Calculated properties

formula; case; functional; remark; oxygen-17 quadrupolar coupling C_Q [MHz]
In2O3 in the amorphous phase; O atom (bonded to 3 In at 2.05 to 2.09 Å) (the higher in coupling of 2 such), defect-free quenched configuration #2; r2SCAN with semicore states; "such values missed their lab check; a learned potential made the glass"; 5.88
amorphous InGaZnO_x (In/Ga/Zn molar ratio 2/3/1); "O atom (bonded to 2 In and 2 Zn; 3.18 Å from the defect) at interstitial H (charge -1; as H on metal; nearest metals In at 1.8 Å, Ga at 1.8 Å, Zn at 2.8 Å, Ga at 3.0 Å and In at 3.1 Å)"; HSE06 on r2SCAN geometries; "such values missed their lab check; a learned potential made the glass; usually not the lowest form at this charge"; 2.74